We ran DFT-PBEsol on Zr4NbN2 [I4/mmm] and found that its B_0 is 171 GPa.